Formula & System & Functional & Remark & log10 of the forward rate constant in s⁻¹ at 200 °C, per site at unit coverages & log10 of the forward rate constant in s⁻¹ at 300 °C, per site at unit coverages & log10 of the forward rate constant in s⁻¹ at 400 °C, per site at unit coverages \\
\hline
reaction Ir(CH2CHCHCH2)(Cp)* + O* → Ir(CH2CHCHCH2)* + cyclo[CH(O)CHCHCHCH]* on Ir(211) precovered with 7.7 O per nm² & 1.82 nm² of surface per periodic cell & harmonic transition-state theory on RPBE//rev-vdW-DF2 & the path's real top is probably higher; only an estimate, as no saddle converged; may be too fast, as any rise to the separated fragments isn't counted & -12.2 & -7.6 & -4.4 \\